DFT results

AlNiLa₂ in #221 by r²SCAN => theoretical density 6.03 g/cc, E_compound − E_competing phases 176 meV/atom, cohesive energy per atom 4.25 eV per atom, DOS at the Fermi level 0.60 per eV per atom
TlBO3 in R-3c by r2SCAN+rVV10 => theoretical density 7.66 g/cc, E_compound − E_competing phases -42 meV/atom, cohesive energy per atom 5.20 eV per atom
B2 iron monosilicide by r²SCAN => theoretical density 6.87 g/cc, E_compound − E_competing phases 6 meV/atom, cohesive energy per atom 4.94 eV per atom, DOS at the Fermi level 0.13 per eV per atom; vs lab value: FeSi (fersilicite, P213): density = 6.18 g/cm³ (calculated from unit cell, X-ray density)
actinium oxide in #164 by r²SCAN => theoretical density 9.09 g/cc, E_compound − E_competing phases -464 meV/atom, cohesive energy per atom 6.71 eV per atom; vs lab value: density = 9.19 g/cm³ (hexagonal La2O3 type, X-ray diffraction)
NiCaSiH in #129 by r2SCAN+rVV10 => theoretical density 3.62 g/cc, cohesive energy per atom 4.16 eV per atom, DOS at the Fermi level 0.306 per eV per atom
Ni₆GeSi₂ in #190 by r²SCAN => theoretical density 8.02 g/cc, E_compound − E_competing phases 9 meV/atom, cohesive energy per atom 5.01 eV per atom, DOS at the Fermi level 0.29 per eV per atom
ZrPtAu in I4mm by r2SCAN+rVV10 => theoretical density 14.97 g/cc, E_compound − E_competing phases 17 meV/atom, cohesive energy per atom 6.21 eV per atom, DOS at the Fermi level 0.35 per eV per atom
Hg₂Ti₃C₂ in #166 by r²SCAN => theoretical density 9.37 g/cc, E_compound − E_competing phases -22 meV/atom, cohesive energy per atom 5.02 eV per atom, DOS at the Fermi level 0.29 per eV per atom
magnesium arsenide in #115 by r²SCAN => theoretical density 3.10 g/cc; vs lab value: Mg3As2 (phase not stated): density = 3.148 g/cm³ (298 K)
Sn₆Ni₆Ta₅ in #144 by r²SCAN => theoretical density 10.50 g/cc, E_compound − E_competing phases 11 meV/atom, cohesive energy per atom 5.36 eV per atom, DOS at the Fermi level 0.29 per eV per atom
InTe2 in C2/m by r2SCAN+rVV10 => theoretical density 5.83 g/cc, cohesive energy per atom 2.82 eV per atom, DOS at the Fermi level 0.058 per eV per atom
SnPt₂Y in #194 by r²SCAN => theoretical density 12.31 g/cc, E_compound − E_competing phases -36 meV/atom, cohesive energy per atom 5.77 eV per atom, DOS at the Fermi level 0.44 per eV per atom
EuPbTe₂ in #123 by r2SCAN+rVV10 => theoretical density 7.37 g/cc, E_compound − E_competing phases 5 meV/atom, cohesive energy per atom 3.85 eV per atom
Ag₂SmGe₂ in #139 by r²SCAN => theoretical density 8.50 g/cc, E_compound − E_competing phases -3 meV/atom, DOS at the Fermi level 0.20 per eV per atom
NaSiBO4 in I-4 by r²SCAN => theoretical density 2.79 g/cc, cohesive energy per atom 6.05 eV per atom
Pt7Rh2Te8 in R3m by r2SCAN+rVV10 => theoretical density 11.51 g/cc, E_compound − E_competing phases 17 meV/atom, cohesive energy per atom 4.72 eV per atom, DOS at the Fermi level 0.50 per eV per atom
TiZr₂HgS₆ in #164 by r²SCAN => theoretical density 4.33 g/cc, E_compound − E_competing phases 36 meV/atom, cohesive energy per atom 4.91 eV per atom, DOS at the Fermi level 0.11 per eV per atom
BaIBr in Pnma by r2SCAN+rVV10 => theoretical density 5.16 g/cc, E_compound − E_competing phases -46 meV/atom, cohesive energy per atom 4.09 eV per atom; vs lab value: BaIBr (Pnma): density = 5.2 g/cm³ (single crystal, Eu-doped)
NaCl-type thorium monophosphide by r2SCAN+rVV10 => theoretical density 8.72 g/cc, E_compound − E_competing phases -301 meV/atom, cohesive energy per atom 6.69 eV per atom, DOS at the Fermi level 0.59 per eV per atom; vs lab value: density = 8.81 g/cm³ (NaCl type, 298 K, P-deficient), cohesive energy = 1270 kJ/mol (heats of formation)
scheelite-type sodium bismuth tungstate in #82 by r2SCAN+rVV10 => theoretical density 7.75 g/cc, E_compound − E_competing phases -13 meV/atom, cohesive energy per atom 5.80 eV per atom
PtLaSb in #194 by r²SCAN => theoretical density 9.87 g/cc, E_compound − E_competing phases -94 meV/atom, cohesive energy per atom 5.39 eV per atom, DOS at the Fermi level 0.26 per eV per atom
Pd₄Y₄H in #8, no spin by r²SCAN => theoretical density 7.26 g/cc, cohesive energy per atom 4.78 eV per atom, DOS at the Fermi level 0.548 per eV per atom
SnCaCs₃Cl₇ in #107 by r2SCAN+rVV10 => theoretical density 3.24 g/cc, E_compound − E_competing phases 19 meV/atom, cohesive energy per atom 3.64 eV per atom
TlHF₂ in #140 by r2SCAN+rVV10 => theoretical density 6.82 g/cc, E_compound − E_competing phases -12 meV/atom, cohesive energy per atom 3.46 eV per atom
tuite (tricalcium phosphate) by r²SCAN => theoretical density 3.48 g/cc, cohesive energy per atom 5.87 eV per atom; vs lab value: density = 3.469 g/cm³ (γ (tuite structure), synthetic, X-ray density); Ca3(PO4)2 (phase not stated): cohesive energy = 7278 kJ/mol (298 K, standard enthalpy of atomisation)
ScSBr in #59 by rev-vdW-DF2 => theoretical density 3.44 g/cc
Na3TlI4 in Pm-3m by r2SCAN+rVV10 => theoretical density 4.50 g/cc, E_compound − E_competing phases 38 meV/atom, cohesive energy per atom 2.69 eV per atom
calcium fluoride in #225 by r²SCAN => theoretical density 3.22 g/cc, cohesive energy per atom 5.53 eV per atom; vs lab value: density = 3190 kg/m³ (fluorite, 298 K), cohesive energy = 1548 kJ/mol, or 5.348 eV per atom
Sn₁₇CoSe₃₅F in #8 by DFT-LDA => theoretical density 6.23 g/cc
TiB in Cmcm, no spin by r2SCAN+rVV10 => theoretical density 4.63 g/cc, cohesive energy per atom 6.51 eV per atom, DOS at the Fermi level 0.46 per eV per atom; vs lab value: TiB (Pnma): density = 4.56 g/cm³, cohesive energy = 279 kcal/mol, or 6.05 eV per atom (298 K)
MgAc₂O₄ in #64 by r²SCAN => theoretical density 8.76 g/cc, E_compound − E_competing phases 7 meV/atom, cohesive energy per atom 6.29 eV per atom
VPS in #71 by GGA-PBE => theoretical density 4.43 g/cc, E_compound − E_competing phases 125 meV/atom, cohesive energy per atom 4.63 eV per atom, DOS at the Fermi level 0.47 per eV per atom